{"formula": "Ag3C6CdN6Rb", "sg": "P312, no. 149", "case": "neutral Cd_Ag defect, 34-atom cell, from the pure elements", "xc": "HSE06 hybrid DFT", "remark": "doubtful: it includes the strain energy of another functional's geometry", "defect formation enthalpy ΔH_f [eV]": 1.19}
{"formula": "Rb3NiO2", "sg": "P41212", "case": "neutral Rb vacancy (4-fold site), 24-atom cell, from the pure elements", "xc": "r2SCAN+rVV10", "defect formation enthalpy ΔH_f [eV]": 0.73}
{"formula": "MgZn4Se5", "sg": "I-4", "case": "neutral Se vacancy (next to 4 Zn), 30-atom cell, from the pure elements", "xc": "r2SCAN meta-GGA", "defect formation enthalpy ΔH_f [eV]": 3.98}
{"formula": "ordered BiSbSe1.5Te1.5", "sg": "C2/m, no. 12", "case": "neutral Bi_Se defect (6-fold site), 30-atom cell, from the pure elements", "xc": "SevenNet-l3i5 (machine-learned potential)", "remark": "doubtful: it includes the strain energy of another functional's geometry", "defect formation enthalpy ΔH_f [eV]": 1.31}
{"formula": "Mg6InGa5", "sg": "C2/m", "case": "neutral Ga interstitial, 24-atom cell, from the pure elements", "xc": "HSE06 hybrid DFT", "remark": "doubtful: it includes the strain energy of another functional's geometry", "defect formation enthalpy ΔH_f [eV]": 1.14}
{"formula": "NbWMo2Si8", "sg": "I4/mmm", "case": "neutral Si vacancy (next to 4 Mo, 1 Nb and 5 Si), 24-atom cell, from the pure elements", "xc": "mBEEF", "defect formation enthalpy ΔH_f [eV]": 3.05}
{"formula": "Ag4In8Sr", "sg": "C2/m, no. 12", "case": "neutral H_i defect, 26-atom cell, from the pure elements", "xc": "r2SCAN+SOC", "remark": "doubtful: it includes the strain energy of another functional's geometry", "defect formation enthalpy ΔH_f [eV]": 0.76}
{"formula": "InAlPSb", "sg": "Cm", "case": "neutral P vacancy (site 1 of 4), 32-atom cell, from the pure elements", "xc": "r2SCAN meta-GGA", "defect formation enthalpy ΔH_f [eV]": 2.57}